Computed values

## Li2CuAl (space group F-43m), (110) surface
DFT-r2SCAN results
workfunction: 3.79 eV

## orthorhombic InVI3 (space group Cmcm, #63)
r²SCAN+rVV10 results
crystallographic density Dx: 5.43 g cm⁻³
E_compound − E_competing phases: 39 meV atom⁻¹
E_coh per atom: 3.04 eV atom⁻¹

## trigonal Mg2ZnO3 (space group P-3m1, #164)
DFT-HSE06 results
computed direct gap Eg^dir: 5.08 eV

## rhombohedral Ba4IrO6 (space group R-3c, #167)
DFT-r2SCAN results
surface energy weighted by Wulff facet area fractions: 0.78 J/m²
Wulff area fraction of the main facet family: 39 %
flatness of the minimum-surface-energy crystal shape: 1
degree of elongation of the equilibrium particle shape: 1.34
equilibrium crystal shape (ECS) sphericity Ψ: 0.93
formation energy of a 5 nm nanoparticle: -2.274 eV atom⁻¹